DFT results

formula; case; method; remark; ¹⁷O quadrupolar coupling constant C_Q [MHz]
a-In-Zn-O (cation ratio In:Zn = 1:3); "O atom (bonded to 1 In and 3 Zn; 3.34 Å from the defect) at an O vacancy holding two H (charge 0; as two H on metals; the missing O was bonded to 4 Zn; nearest metals Zn at 1.7 Å, Zn at 2.0 Å, Zn at 2.5 Å, Zn at 3.1 Å and Zn at 3.4 Å)"; LAK on r2SCAN geometries; "such values missed their lab check; a learned potential made the glass; includes a lasting rearrangement of the glass"; 3.04